Simulation summary

α-Al2O3 [R-3c], N on O's site next to interstitial Cu, charge -1, spin 1/2, about C1 symmetry, nucleus: O with 4 Al at 1.85 to 2.08 Å, 2.08 Å from the atom with the most spin by DD-PBE0 on HSE06 geometries (remark: this charge is never the stable one) → isotropic ¹⁷O hyperfine coupling a -178 MHz, axial ¹⁷O hyperfine coupling b (A∥ = a + 2b) -14.8 MHz, net spin on the atom (in its Voronoi cell) 0.107 electrons
monoclinic ZrO2, Os_{Zr} defect, charge -1, spin 1/2, about C1 symmetry, nucleus: O with 3 Zr at 2.14 to 2.28 Å and 1 Os at 2.16 Å, 2.16 Å from the atom with the most spin by PBEsol on HSE06 geometries → isotropic ¹⁷O hyperfine coupling a -8.03 MHz, axial ¹⁷O hyperfine coupling b (A∥ = a + 2b) -4.26 MHz, quadrupole coupling eQVzz/h of ¹⁷O -2.73 MHz, net spin on the atom (in its Voronoi cell) 0.028 electrons